{"formula": "Hf(OiPr)4 adsorbed on bare TiN(100)", "case": "associative (non-dissociative) adsorption at 0.56 nm⁻²", "xc": "r2SCAN+rVV10", "shortest bond from adsorbate O to surface Ti [Å]": 2.16, "shortest bond from adsorbate Hf to surface N [Å]": 1.98, "largest change in Hf-O bond length on adsorption [Å]": 0.157, "largest change in C-O bond length on adsorption [Å]": 0.016}
{"formula": "OH on anatase TiO2(101) fluorinated to 5.2 nm⁻² terminal F plus 5.2 nm⁻² bridging F", "case": "associative (non-dissociative) adsorption at 0.86 nm⁻²", "xc": "r2SCAN+rVV10", "shortest bond from adsorbate O to surface Ti [Å]": 2.11, "largest change in O-H bond length on adsorption [Å]": 0.004}
{"formula": "Ti(OtBu)4 adsorbed on bare C54-TiSi2(001)", "case": "associative (non-dissociative) adsorption at 0.64 nm⁻²", "xc": "rev-vdW-DF2", "remark": "partly dissociated, with a bond stretched by over 18%; the thin slab distorts; the surface is metastable, as it has a lower form", "shortest bond from adsorbate O to surface Ti [Å]": 1.97}